HZO (Pc, monoclinic), sulfur substitutional on oxygen (S_{O}), on the O site with 1 Hf + 2 Zr neighbours at a mean 2.11 Å, net spin 0 μB at charge 0 and 1 μB at charge -1, in a metastable form at charge 0
functional: r2SCAN meta-GGA
remark: from an extrapolated curve; such values missed their lab check
E_rel (q = -1, from the q = 0 geometry): 0.49 eV
Huang–Rhys factor on the q = -1 potential energy surface, starting from the q = 0 structure: 11